DFT results

Formula; System; Method; Remark; Nuclear quadrupole coupling constant C_Q of ¹⁷O [MHz]; Asymmetry parameter η of the electric field gradient tensor
a-InGaZnO₄ model prepared by cooling at 270 K/ps; O atom (bonded to 1 In, 1 Ga and 1 Zn at 1.86 to 2.22 Å), undefected host, quenched structure no. 7; r²SCAN; "such values missed their lab check; a learned potential made the glass"; 3.94; 0.39